| Formula | Space group | Case | Method | Remark | Result |
|---|---|---|---|---|---|
| tetragonal CdZn2S3 | I-4m2 | biaxially strained by +3% in the (001) plane, cell otherwise fixed | r2SCAN | - | average nearest-neighbor distance 2.423 Å; distance from zinc to the closest atom in its first coordination shell 2.393 Å; maximum distance from Zn to its first-shell neighbors 2.398 Å |
| In2Se | R-3m | on the lattice of In2S | r2SCAN | - | average nearest-neighbor distance 2.868 Å; avg. NN distance at the Se site (6 neighbors) 2.888 Å |
| tetragonal Fe4Co5 | I4/mmm | in the unit cell of Fe4Pd5 | PBEsol | - | average nearest-neighbor distance 2.564 Å; avg. NN distance at the Co site (12 neighbors) 2.640 Å |
| InAl2 | R-3m | - | r2SCAN | doubtful: two programs disagree under PBEsol | average nearest-neighbor distance 2.776 Å |
| rhombohedral LaIrCo2 | R-3m | in the unit cell of LaFeCo2 | r2SCAN | - | average nearest-neighbor distance 2.517 Å; avg. NN distance at the Ir site (6 neighbors) 2.387 Å |
| Ag5BrI4 | I4/mmm | on the lattice of Na5BrI4 | r2SCAN | - | average nearest-neighbor distance 2.936 Å; avg. NN distance at the Ag site (6 neighbors) 3.190 Å |
| tetragonal YIrP2 | I-4m2 | in the unit cell of YNiP2 | PBEsol | - | average nearest-neighbor distance 2.358 Å; avg. NN distance at the Ir site (4 neighbors) 2.229 Å |
| cubic TaWTiRu | F-43m | in the unit cell of TaWMoRu | PBEsol | - | average nearest-neighbor distance 2.717 Å; avg. NN distance at the Ti site (8 neighbors) 2.717 Å |
| Sc2InAl2N5 | R-3m | -3.6% biaxial strain in the (0001) plane, other dimensions held | r2SCAN | - | average nearest-neighbor distance 2.100 Å; distance from indium to the closest atom in its first coordination shell 2.247 Å; maximum distance from In to its first-shell neighbors 2.247 Å |
| CaMoAsO6 | P312 | on the lattice of BaMoAsO6 | r2SCAN | - | average nearest-neighbor distance 1.984 Å; avg. NN distance at the Ca site (6 neighbors) 2.658 Å |
| CdHg2ZnTeS3 | Amm2 | +2.25% shear strain between [010] and [001] | r2SCAN | - | average nearest-neighbor distance 2.485 Å; distance from sulfur to the closest atom in its first coordination shell 2.329 Å; maximum distance from S to its first-shell neighbors 2.610 Å |
| YCuOTe | P4/nmm | on the lattice of LaCuOTe | r2SCAN | - | average nearest-neighbor distance 2.504 Å; avg. NN distance at the Y site (4 neighbors) 2.312 Å |
| rhombohedral MgZn4S4Se | R3m | in the unit cell of CdZn4S4Se | r2SCAN | - | average nearest-neighbor distance 2.383 Å; avg. NN distance at the Mg site (4 neighbors) 2.490 Å |
| hexagonal BaAl2Sn3 | P6/mmm | in the unit cell of BaGa2Sn3 | r2SCAN | - | average nearest-neighbor distance 3.118 Å; avg. NN distance at the Al site (6 neighbors) 2.995 Å |
| tetragonal Sc3Ti3Ru2Al4 | I4/mmm | +4.5% shear, axes [100] and [001] | r2SCAN | - | average nearest-neighbor distance 2.690 Å; distance from scandium to the closest atom in its first coordination shell 2.661 Å; maximum distance from Sc to its first-shell neighbors 3.429 Å |
| trigonal Mg2Cd2SSe3 | P3m1 | biaxially strained by +2% in the (11-20) plane, cell otherwise fixed | r2SCAN | - | average nearest-neighbor distance 2.589 Å; distance from cadmium to the closest atom in its first coordination shell 2.600 Å; maximum distance from Cd to its first-shell neighbors 2.697 Å |
| cubic Ba2TiPdO6 | Fm-3m | in the unit cell of Ba2ZrPdO6 | r2SCAN | - | average nearest-neighbor distance 2.198 Å; avg. NN distance at the Ti site (6 neighbors) 2.015 Å |
| triclinic SrLaZnNbO6 | P1 | in the unit cell of BaLaZnNbO6 | PBEsol | - | average nearest-neighbor distance 2.087 Å; avg. NN distance at the Sr site (12 neighbors) 2.868 Å |
| rhombohedral GaAlAsSb | R3m | +3% shear, axes [11-20] and [0001] | r2SCAN | - | average nearest-neighbor distance 2.520 Å; distance from antimony to the closest atom in its first coordination shell 2.592 Å; maximum distance from Sb to its first-shell neighbors 2.671 Å |
| Cu3Al | Imm2 | on the lattice of Ag3Al | PBEsol | - | average nearest-neighbor distance 2.789 Å; avg. NN distance at the Cu site (12 neighbors) 2.845 Å |
| tetragonal K2TeBr4I2 | I4/m | in the unit cell of Rb2TeBr4I2 | r2SCAN | - | average nearest-neighbor distance 2.957 Å; avg. NN distance at the K site (8 neighbors) 3.711 Å |
| Rb2PdOSe | Imm2 | +3.6% shear strain between [010] and [001] | HSE06 | - | average nearest-neighbor distance 2.488 Å; distance from palladium to the closest atom in its first coordination shell 2.169 Å; maximum distance from Pd to its first-shell neighbors 2.403 Å |
| o-HfO2 | Pca21 | biaxially strained by -3% in the (001) plane, cell otherwise fixed | r2SCAN | - | average nearest-neighbor distance 2.026 Å; distance from hafnium to the closest atom in its first coordination shell 1.996 Å; maximum distance from Hf to its first-shell neighbors 2.177 Å |
| tetragonal MgYSn2 | P4/mmm | +1.5% shear, axes [001] and [110] | r2SCAN | - | average nearest-neighbor distance 3.209 Å; distance from tin to the closest atom in its first coordination shell 3.209 Å; maximum distance from Sn to its first-shell neighbors 3.362 Å |